DFT results

According to LDA, stishovite (SiO2) (P42/mnm) (remark: doubtful: it includes the strain energy of another functional's geometry) has an energy difference ΔE with respect to the P1 phase of -51.08 meV per atom.
At the vdW-DF-cx level, Al5N3P2 (I4/mmm) shows an electronic density of states near the Fermi level (within about 0.2 eV) of 0.162 states/eV per atom.
According to PET-OMat-S (machine-learned potential), BeCu2SnSe4 (C2) has a volume of 22.1 A^3/atom.
According to r²SCAN, RuCo3 (P4/mmm) (on the lattice of MnCo3) has an electronic density of states near the Fermi level (within about 0.2 eV) of 0.884 states/eV per atom, a spin polarization P close to the Fermi level of -49.83 % and a maximum site-projected spin moment of 2.152 Bohr magnetons.
According to GGA-PBEsol, TiPd4Ge3 (I4/mmm) has an electronic density of states near the Fermi level (within about 0.2 eV) of 0.390 states/eV per atom, a Voigt–Reuss–Hill shear modulus of 20.23 GPa, an E_VRH of 58.14 GPa, a single-crystal elastic constant C11 of 214.5 GPa, a single-crystal elastic constant C12 of 124.3 GPa and a single-crystal elastic constant C13 of 137.8 GPa.
According to r2SCAN+D3(BJ), C6H12AgN2O8 (P-1) has a maximum first-shell bond length around nitrogen of 1.347 Å.
At the GGA-PBEsol level, Co11Si5 (Pm-3m) shows a magnetic moment of 0.70 μB per atom.
At the r²SCAN level, VPd6Au2 (C2/m) shows a magnetic moment of 0.21 μB per atom.
At the rVV10 level, GeH3Cl (monochlorogermane) (Cmc2_1) (at 4 GPa) shows an electron band mass of 0.44 m0.
According to HSE, SrI2 (strontium diiodide) (P6_3/mmc) has a mass per unit volume of 4.828 g/cc, an average nearest-neighbor distance ⟨dNN⟩ of 3.511 Å, a lattice parameter a of 5.744 Å, a c lattice constant of 8.221 Å and a mean radius of the first coordination shell around the iodine site of 3.823 Å. Measurements on SrI2 (Pbca) find a density of 4549 kg/m³ (298 K).
At the r²SCAN level, RhNi3Cu3Al (R3m) shows a formation energy per atom of -0.08 eV atom⁻¹.
According to B3PW91, K3GaH2F4 (C2/m) has a calculated bandgap energy of 7.49 eV.
According to GGA-PBEsol, Zr3Se (Cmcm) (+4.5% uniaxial strain along [010]) has a volume of 20.4 A^3/atom.
According to HSE, CoRh2Se2O2 (Imma) has a calculated bandgap energy of 0.00 eV.
At the GGA-PBEsol level, Y4SiGeTe2 (Cmmm) shows an electronic density of states near the Fermi level (within about 0.4 eV) of 0.309 states/eV per atom and a ΔE vs. P2/m order of 77.96 meV per atom.
At the GGA-PBEsol level, AlB4N3P2 (R3m) shows a volume of 9.1 A^3/atom.